Computed values

Crystal, Symmetry, Case, Method, Remark, Result
non-crystalline Ga-Zn oxide of metal composition Ga:Zn = 1:1, -, "O atom (bonded to 2 Ga and 1 Zn; 3.44 Å from the defect) at an O vacancy (charge 0; the missing O was bonded to 1 Ga and 2 Zn; nearest metals Ga at 1.4 Å, Zn at 1.6 Å, Zn at 2.2 Å, Ga at 3.1 Å and Ga at 3.5 Å)", LAK on r2SCAN geometries, such values missed their lab check; a learned potential made the glass, quadrupole coupling C_Q of ¹⁷O 4.77 MHz
reaction CpH* → (Cp)* + H* on Si-terminated tetragonal MoSi2(112), -, -, harmonic transition-state theory on optB88-vdW//rev-vdW-DF2, the same calculation in rev-vdW-DF2 missed its lab check on barriers; the surface itself rearranges, "log10 of the backward rate constant in s⁻¹ (300 °C, per site at unit coverages) 5.5"
the gas-phase silylation Ir(EtCp)(cod) + SiH4 → Ir(SiH3)(cod) + EtCpH, -, "EtCpH: 1-ethylcyclopentadiene, cod: 1,5-cyclooctadiene", ωB97M-V//ωB97X-D3(BJ), not checked against measurements, "transition-state enthalpy at 298 K (relative to the separated reactants, singlet path, step 1 of 2) 106.7 kJ/mol"
solid Al(NMe3)H3, -, "molecular crystal, SG R3m, 1 f.u./primitive cell, hypothetical structure modeled on the Ga analog", PBE0-D4//rev-vdW-DF2, the same calculation in rev-vdW-DF2 missed its lab check on differences between like compounds; the crystal has an imaginary mode, static sublimation energy (no vibrations) 65.3 kJ/mol; sublimation enthalpy at 298 K 61.4 kJ/mol; D4 dispersion part of the static sublimation energy 43.4 kJ/mol
NiSi2, Fm-3m, "randomly placed Ge atoms on Si sites, 5.8 per 100 lattice sites, or 9% of the Si sites", GGA-PBEsol, -, typical distance from Ge to the nearest Ge 3.82 Å; typical distance from Ge to the nearest Ni 2.39 Å; typical distance from Ge to the nearest Si 2.71 Å; typical distance from Ni to the nearest Ni 3.77 Å; typical distance from Ni to the nearest Si 2.32 Å; typical distance from Si to the nearest Si 2.68 Å
"lutetium-doped Hf0.5Zr0.5O2, monoclinic P21/c polymorph, 6.25% cation-site substitution, 1.56% of O sites vacant as compensation", -, "epitaxial constraint: polar phase (001), biaxial strain -2%, orientation of lowest energy for this phase, 1 SQS, Hf15Zr15Lu2O63", r2SCAN+rVV10, -, monoclinic angle 97.8 degrees; volume per cation site 33.88 Å³; mean in-plane stress (positive if tensile) -9.5 GPa
"La-substituted polar orthorhombic ZrO2 with La on 6.25% of cation sites, having compensating vacancies on 1.56% and uncompensated vacancies on 1.56% of its O sites", -, "cell relaxed to zero stress, single Zr30La2O62 SQS, all units switched together through Pbcm, oxygen penetrating the cation planes", r²SCAN, not checked against measurements; an electronic state is unsure; a structure wasn't relaxed in its final electronic state; sensitive to the k-mesh or electronic state, "switching barrier 116.5 meV per formula unit; energy of the reversed state relative to the start, with the dopants left in place -0.1 meV per formula unit"
surface-bound CHC on the mixed N/Ti-terminated (100) plane of TiN, -, 1.07 nm² surface supercell, rev-vdW-DF2, at best metastable in rev-vdW-DF2, work function (10.2 per nm²) 3.80 eV; mean Bader charge per adsorbate (10.2 per nm²) -0.50 e